Simulation summary

r²SCAN with HSE06 band edges gives Zr vacancy in Ba2Zr7O16 [R-3] (site 18f at 0.0 0.37 0.88) a unpaired electrons (charge -4) of 0.00.
r²SCAN with HSE06 band edges gives a native La interstitial (La_i) in orthorhombic LaScO3 [Pnma] (remark: further charges may be stable) a unpaired electrons (charge +3) of 0.00, a unpaired electrons (charge +2) of 1, a unpaired electrons (charge +1) of 2 and a unpaired electrons (charge -1) of 0.00.